First-principles data

PBE+U run on O7 Si2 Tm1 V1 (Cmme, No. 67) finished: E_f = -3.23 eV/atom
PBEsol0 run on In1 N4 Sc3 (Pmm2, No. 25) finished: calculated bandgap = 3.00 eV
DFT-PBEsol run on As2O3, sheet finished: ionization potential = 6.20 eV
GFN1-xTB (tight binding) run on Mo1 Nb1 Se8 W2 (Pmm2, No. 25), +3% uniaxial strain along [001], other dimensions held finished: N(E) within ~0.4 eV of E_F = 0.303 states/eV per atom, energy difference ΔE with respect to the unstrained lattice = 7.260 meV/atom, longitudinal stress in uniaxial tension (+) or compression (−) = 3.910 GPa
optB88-vdW run on Cr1 Mo1 N2 (R-3m, No. 166) (remark: not the ground state) finished: E_f = -0.70 eV/atom
SevenNet-0+D3(BJ) (machine-learned potential) run on Bi1 Ga2 O6 Sc1 (R3, No. 146) finished: frequency of the lowest Γ-point optical mode (negative values denote imaginary frequencies) = 122.6 cm-1
DFT-PBE run on Bi1 O4 Re1 (Cmcm, No. 63), -1% uniaxial strain along [001] finished: N(E) within ~0.4 eV of E_F = 0.231 states/eV per atom
vdW-DF2 run on Br1 Cl3 Li4 (Cmmm, No. 65), -2% uniaxial strain along [100] finished: energy difference ΔE with respect to the unstrained lattice = 1.289 meV/atom, longitudinal stress in uniaxial tension (+) or compression (−) = -1.130 GPa